DFT results

Task: estimate the HSE06 result for the Hf$_{\mathrm{Al}}$–V$_{\mathrm{N}}$ complex in AlN (charge -1, spin 1/2, about C1 symmetry, nucleus: Al with 4 N at 1.87 to 1.90 Å, 5.28 Å from the atom with the most spin) (remark: the isotropic part lacks core polarization).
Answer: principal ²⁷Al hyperfine value (smallest in size) 24.9 MHz, principal ²⁷Al hyperfine value (middle in size) 25.1 MHz and principal ²⁷Al hyperfine value (largest in size) 30.8 MHz